Simulation summary

According to HSE, Sn3Sr4O10 (space group I4/mmm) has a calculated VBM–CBM gap of 3.63 eV.
According to r2SCAN+D3(BJ), Mo3TiSe5Te3 (space group Cm) (+1.5% (100) biaxial strain) has an electronic density of states near the Fermi level (within about 0.4 eV) of 0.380 states/eV per atom, a strain-induced change in total energy of 4.600 meV per atom and a mean biaxial stress (tension positive) of 2.100 GPa.
At the DFT-LDA level, NiCoZr (space group Cmcm) (at the lattice parameters of TaCoNi) shows a calculated VBM–CBM gap of 0.00 eV.
According to r2SCAN+D3(BJ), ZnPbTe2 (space group R3m) (+2% (0001) biaxial strain) has a hole eff. mass (directional harmonic avg.) of 0.410 m_0, a strain-induced change in total energy of 5.575 meV per atom and a mean biaxial stress (tension positive) of 1.187 GPa.
At the DFT-LDA level, AlGa2B2As5 (space group Cm) (+1% (010) biaxial strain) shows a calculated Eg^dir of 0.508 eV.
According to PET-OMAD-S (machine-learned potential), MoSrAsO2 (space group P4/mmm) has a min. optical phonon freq. at Γ (imag. as negative) of -108.4 1/cm.
According to vdW-DF-C09, magnesium telluride (space group P42/mnm) (uniaxial strain ε = +0.5% along [100]) (remark: doubtful: the k-points may have missed a band edge, or a crossing of bands) has a calculated VBM–CBM gap of 2.50 eV. Experiment gives unstrained MgTe (phase not stated) a band gap of 3.5 eV (approximate).
According to MACE-MPA-0 (machine-learned potential), LuBaP2O8 (space group P-3m1) has a min. optical phonon freq. at Γ (imag. as negative) of 48.82 1/cm.
According to HSE06@PBE, Cd4SSeTe2 (space group Fmm2) has a calculated VBM–CBM gap of 1.26 eV.
According to rev-vdW-DF2, Pd3TeSe5 (space group R3) has an average volume per atom of 20.7 Å³/atom.
According to AM05, PbCdCu2Te4 (space group I-42m) has an average volume per atom of 31.3 Å³/atom.
At the HSE06+D3 level, C5H4N2O2 (space group P21/m) (-1% uniaxial strain along [010]) shows a CBM effective mass of 2.74 m_0.